Computed values

- LaAsO4 (space group I41/amd): PBEsol stiffness matrix element C33 263.5 GPa, stiffness matrix element C44 40.01 GPa, Poisson's ratio (Voigt–Reuss–Hill average) 0.359, longitudinal sound speed in the polycrystalline material 5.656 km s⁻¹, polycrystalline shear wave velocity 2.653 km s⁻¹, θD from the mean sound velocity 361.6 K
- TiNb₂WC₄ (space group #160): PBEsol stiffness matrix element C33 554.9 GPa, stiffness matrix element C44 246.7 GPa, Poisson's ratio (Voigt–Reuss–Hill average) 0.227, longitudinal sound speed in the polycrystalline material 8.156 km s⁻¹, polycrystalline shear wave velocity 4.849 km s⁻¹, θD from the mean sound velocity 729.3 K
- NbAgSi₂ (space group #129): HSE06 stiffness matrix element C33 233.0 GPa, stiffness matrix element C44 83.33 GPa, Poisson's ratio (Voigt–Reuss–Hill average) 0.276, longitudinal sound speed in the polycrystalline material 6.237 km s⁻¹, polycrystalline shear wave velocity 3.470 km s⁻¹, θD from the mean sound velocity 461.9 K
- LaIr₂Al₂ (space group #139): HSE06 stiffness matrix element C33 178.7 GPa, stiffness matrix element C44 56.03 GPa, Poisson's ratio (Voigt–Reuss–Hill average) 0.266, longitudinal sound speed in the polycrystalline material 4.571 km s⁻¹, polycrystalline shear wave velocity 2.581 km s⁻¹, θD from the mean sound velocity 320.8 K
- MgCd₂Sn₂Te₅ (space group #166): PBEsol stiffness matrix element C33 74.78 GPa, stiffness matrix element C44 28.38 GPa, Poisson's ratio (Voigt–Reuss–Hill average) 0.301, longitudinal sound speed in the polycrystalline material 3.534 km s⁻¹, polycrystalline shear wave velocity 1.885 km s⁻¹, θD from the mean sound velocity 205.5 K
- Ga₂Al₄As₅P (space group #156): r2SCAN stiffness matrix element C33 166.3 GPa, stiffness matrix element C44 37.62 GPa, Poisson's ratio (Voigt–Reuss–Hill average) 0.252, theoretical Vickers hardness (Hv, empirical model) 6.954 GPa, longitudinal sound speed in the polycrystalline material 5.871 km s⁻¹, polycrystalline shear wave velocity 3.381 km s⁻¹
- BiInCl₆ (space group #148): vdW-DF-cx stiffness matrix element C33 43.28 GPa, stiffness matrix element C44 19.87 GPa, Poisson's ratio (Voigt–Reuss–Hill average) 0.280, longitudinal sound speed in the polycrystalline material 3.369 km s⁻¹, polycrystalline shear wave velocity 1.863 km s⁻¹, θD from the mean sound velocity 207.6 K
- Mg₂YTaO₆ (space group #146): PBEsol stiffness matrix element C33 221.8 GPa, stiffness matrix element C44 78.29 GPa, Poisson's ratio (Voigt–Reuss–Hill average) 0.276, longitudinal sound speed in the polycrystalline material 6.475 km s⁻¹, polycrystalline shear wave velocity 3.603 km s⁻¹, θD from the mean sound velocity 528.2 K
- La₂Ru₃CoPb₄ (space group #115): r2SCAN stiffness matrix element C33 139.7 GPa, stiffness matrix element C44 20.93 GPa, Poisson's ratio (Voigt–Reuss–Hill average) 0.375, longitudinal sound speed in the polycrystalline material 3.454 km s⁻¹, polycrystalline shear wave velocity 1.545 km s⁻¹, θD from the mean sound velocity 181.7 K
- LiGeP (space group #160): PBEsol stiffness matrix element C33 51.09 GPa, stiffness matrix element C44 15.10 GPa, Poisson's ratio (Voigt–Reuss–Hill average) 0.242, longitudinal sound speed in the polycrystalline material 4.919 km s⁻¹, polycrystalline shear wave velocity 2.871 km s⁻¹, θD from the mean sound velocity 358.7 K
- Sc₄PtNi₂Ga (space group #166): HSE06 stiffness matrix element C33 182.2 GPa, stiffness matrix element C44 44.15 GPa, Poisson's ratio (Voigt–Reuss–Hill average) 0.316, longitudinal sound speed in the polycrystalline material 5.076 km s⁻¹, polycrystalline shear wave velocity 2.633 km s⁻¹, θD from the mean sound velocity 340.6 K
- KGaGeO₄ (space group #82): r2SCAN stiffness matrix element C33 51.22 GPa, stiffness matrix element C44 17.20 GPa, Poisson's ratio (Voigt–Reuss–Hill average) 0.297, longitudinal sound speed in the polycrystalline material 4.643 km s⁻¹, polycrystalline shear wave velocity 2.495 km s⁻¹, θD from the mean sound velocity 328.4 K
- RbAgC₂ (space group #123): PBEsol stiffness matrix element C33 287.2 GPa, stiffness matrix element C44 1.83 GPa, Poisson's ratio (Voigt–Reuss–Hill average) 0.292
- Nb₄CrMoB₄ (space group #83): HSE06 stiffness matrix element C33 544.9 GPa, stiffness matrix element C44 229.0 GPa, Poisson's ratio (Voigt–Reuss–Hill average) 0.203, longitudinal sound speed in the polycrystalline material 8.399 km s⁻¹, polycrystalline shear wave velocity 5.125 km s⁻¹, θD from the mean sound velocity 742.9 K
- AgZrPd2 (space group P63/mmc): PBEsol stiffness matrix element C33 242.6 GPa, stiffness matrix element C44 28.06 GPa, Poisson's ratio (Voigt–Reuss–Hill average) 0.388, longitudinal sound speed in the polycrystalline material 4.609 km s⁻¹, polycrystalline shear wave velocity 1.975 km s⁻¹, θD from the mean sound velocity 256.1 K
- TaWAl₁₀ (space group #149): HSE06 stiffness matrix element C33 277.4 GPa, stiffness matrix element C44 105.7 GPa, Poisson's ratio (Voigt–Reuss–Hill average) 0.190, longitudinal sound speed in the polycrystalline material 6.811 km s⁻¹, polycrystalline shear wave velocity 4.213 km s⁻¹, θD from the mean sound velocity 553.7 K
- Nb₂CSb MAX phase: PBEsol stiffness matrix element C33 284.2 GPa, stiffness matrix element C44 116.5 GPa, Poisson's ratio (Voigt–Reuss–Hill average) 0.313, longitudinal sound speed in the polycrystalline material 5.903 km s⁻¹, polycrystalline shear wave velocity 3.082 km s⁻¹, θD from the mean sound velocity 411.6 K
- In₄B₂Sb₃As₃ (space group #115): r2SCAN stiffness matrix element C33 99.63 GPa, stiffness matrix element C44 32.44 GPa, Poisson's ratio (Voigt–Reuss–Hill average) 0.307, theoretical Vickers hardness (Hv, empirical model) 4.095 GPa, longitudinal sound speed in the polycrystalline material 4.122 km s⁻¹, polycrystalline shear wave velocity 2.175 km s⁻¹
- CaPbTi₂O₆ (space group #99): PBEsol stiffness matrix element C33 67.84 GPa, stiffness matrix element C44 41.76 GPa, Poisson's ratio (Voigt–Reuss–Hill average) 0.281, longitudinal sound speed in the polycrystalline material 5.189 km s⁻¹, polycrystalline shear wave velocity 2.862 km s⁻¹, θD from the mean sound velocity 413.9 K
- Rb₃ClBr₂ (space group #164): PBEsol stiffness matrix element C33 20.52 GPa, stiffness matrix element C44 11.60 GPa, Poisson's ratio (Voigt–Reuss–Hill average) 0.285, longitudinal sound speed in the polycrystalline material 2.740 km s⁻¹, polycrystalline shear wave velocity 1.503 km s⁻¹, θD from the mean sound velocity 148.0 K
- CaGa₂Bi₂ (space group #194): PBEsol stiffness matrix element C33 62.77 GPa, stiffness matrix element C44 22.62 GPa, Poisson's ratio (Voigt–Reuss–Hill average) 0.269, longitudinal sound speed in the polycrystalline material 3.231 km s⁻¹, polycrystalline shear wave velocity 1.816 km s⁻¹, θD from the mean sound velocity 194.8 K
- RuAl₃ (space group #194): PBEsol stiffness matrix element C33 298.4 GPa, stiffness matrix element C44 61.00 GPa, Poisson's ratio (Voigt–Reuss–Hill average) 0.280, longitudinal sound speed in the polycrystalline material 7.091 km s⁻¹, polycrystalline shear wave velocity 3.921 km s⁻¹, θD from the mean sound velocity 525.3 K
- Cd₄MnS₄Se (space group #82), FM: PBEsol stiffness matrix element C33 73.25 GPa, stiffness matrix element C44 24.42 GPa, highest spin magnetic moment among all atomic sites 4.072 μB, Poisson's ratio (Voigt–Reuss–Hill average) 0.374, longitudinal sound speed in the polycrystalline material 4.144 km s⁻¹, polycrystalline shear wave velocity 1.858 km s⁻¹
- Mg₄Pd₃Cu (space group #166): r2SCAN stiffness matrix element C33 174.2 GPa, stiffness matrix element C44 27.23 GPa, Poisson's ratio (Voigt–Reuss–Hill average) 0.355, longitudinal sound speed in the polycrystalline material 4.641 km s⁻¹, polycrystalline shear wave velocity 2.203 km s⁻¹, θD from the mean sound velocity 295.1 K